Computed values

Within r2SCAN+rVV10, Br/Rh(100) with 3.5 Br atoms nm⁻² adsorbed on the originally clean surface (surface unit cell of 1.15 nm²) (remark: from a provisional projection; its electronic state is in doubt) is found to have an average Br–Rh ICOHP of added Br bonded to 4 Rh of -1.50 eV and a ⟨ICOBI⟩(Br–Rh), added Br, CN_Rh = 4 of 0.23.